DFT results

1. F3Si–OH + 2 HF: CCSD(T) at the basis limit activation energy 0.120 eV, energy of products relative to reactants -0.317 eV
2. C2F4 leaving (H3C)3Si-CF2CF3: OrbMol (a learned potential, on PBE0 structures) activation energy 2.420 eV, energy of products relative to reactants 0.233 eV
3. H3Si–OH + 2 HF: CCSD(T) at the basis limit activation energy 0.151 eV, energy of products relative to reactants -0.439 eV
4. reaction between HF, CH3OH and F3Si–OH: CCSD(T) at the basis limit activation energy -0.267 eV, energy of products relative to reactants -0.317 eV
5. reaction between HF, H2O and F3Si–OH: OrbMol (a learned potential, on PBE0 structures) activation energy -0.0080 eV, energy of products relative to reactants -0.296 eV
6. reaction of HF and CH3OH with H2Si in an H-capped Si4O4 ring: OrbMol (a learned potential, on PBE0 structures) activation energy -0.078 eV, energy of products relative to reactants -0.405 eV
7. CH3F exchanging with F2Si in an F-capped Si2O2 ring: r2SCAN-D4 (Psi4) activation energy 1.703 eV, energy of products relative to reactants -1.886 eV
8. the reaction of HF with F2(H3C)Si-OCF3: MP2 (PySCF) activation energy 1.037 eV, energy of products relative to reactants -0.370 eV
9. F2(HO)Si–OSiH3 + 2 HF: MP2 (PySCF) activation energy 0.134 eV, energy of products relative to reactants -0.033 eV
10. reaction of HF with the F2Si unit of an H-terminated Si2O2 ring: OrbMol (a learned potential, on PBE0 structures) activation energy 0.511 eV, energy of products relative to reactants -1.677 eV
11. F2(H3C)Si-OCF3 + HCOF (exchange): OrbMol (a learned potential, on PBE0 structures) activation energy 1.437 eV, energy of products relative to reactants -0.362 eV
12. the reaction of two HF with HF2Si-OSiF3: B3LYP-D4 (Psi4) activation energy 0.323 eV, energy of products relative to reactants -0.110 eV
13. loss of CF2 from F(H3SiO)2Si–CF3: OrbMol (a learned potential, on PBE0 structures) activation energy 1.284 eV, energy of products relative to reactants 0.554 eV